First-principles data

Q: What does GGA-PBEsol give for Ag2LiInBr2Cl4 (space group P1)?
A: The compression modulus is 24 GPa.

Task: estimate the SevenNet-0 (machine-learned potential) result for monoclinic Cd2Mg3ZnS6 (space group Cm).
Answer: compression modulus 55 GPa

Task: estimate the GGA-PBEsol result for rhombohedral MgHg2ZnS4 (space group R3m).
Answer: compression modulus 62 GPa

Task: estimate the GGA-PBEsol result for tetragonal FrNa2AsO4 (space group I-42m).
Answer: compression modulus 43 GPa

Q: What does HSE give for Ba2P (space group I41/amd)?
A: The compression modulus is 19 GPa.

Q: What does GGA-PBEsol give for tetragonal BaAuGa3 (space group I4mm)?
A: The compression modulus is 65 GPa.

Q: What does PET-OMat-S (machine-learned potential) give for cubic MgAgNiAl (space group F-43m)?
A: The compression modulus is 100 GPa.

Task: estimate the PET-MAD-S 1.6 (machine-learned potential) result for orthorhombic Mg2CdSc6Zn3 (space group Cmmm).
Answer: compression modulus 64 GPa

Q: What does HSE give for tetragonal Sr2PtZnN (space group P4/mmm)?
A: The compression modulus is 62 GPa.

Q: What does PET-OMat-S (machine-learned potential) give for In4P3Sb (space group I-42m)?
A: The compression modulus is 51 GPa.

Task: estimate the PET-OMAD-S (machine-learned potential) result for cubic InTe (space group Fm-3m).
Answer: compression modulus 45 GPa
In experiments on it, the bulk modulus is 69.7 GPa (6-coordinate).

Task: estimate the GGA-PBEsol result for monoclinic Cd2SnSeS3 (space group Cm).
Answer: compression modulus 27 GPa

Task: estimate the GGA-PBEsol result for cubic ScLiZnAl (space group F-43m).
Answer: compression modulus 74 GPa

Task: estimate the HSE result for tetragonal TiPt2Ag (space group I4/mmm).
Answer: compression modulus 212 GPa

Q: What does GGA-PBEsol give for rhombohedral Hf2Mo3Pt (space group R-3m)?
A: The compression modulus is 218 GPa.

Q: What does GGA-PBEsol give for BaAuAs (space group P-6m2)?
A: The compression modulus is 60 GPa.

Task: estimate the GGA-PBEsol result for Be2CdZnSe4 (space group R3m).
Answer: compression modulus 65 GPa

Task: estimate the MACE-MPA-0 (machine-learned potential) result for MoNbRuCu (space group P2/m).
Answer: compression modulus 226 GPa

Q: What does PET-OMat-S (machine-learned potential) give for rhombohedral YMn2Zn (space group R3m)?
A: The compression modulus is 71 GPa.

Q: What does SOGGA11 give for tetragonal Mg2HfIn (space group P4/mmm)?
A: The compression modulus is 59 GPa.

Task: estimate the PET-MAD-S 1.6 (machine-learned potential) result for rhombohedral Ca2Au3Si (space group R-3m).
Answer: compression modulus 76 GPa

Task: estimate the GGA-PBEsol result for orthorhombic LaYIn2O6 (space group Pmn21).
Answer: compression modulus 156 GPa

Q: What does HSE give for tetragonal MgPt2Al (space group I4/mmm)?
A: The compression modulus is 172 GPa.

Task: estimate the MACE-MPA-0 (machine-learned potential) result for monoclinic AlScInN3 (space group P2/m).
Answer: compression modulus 199 GPa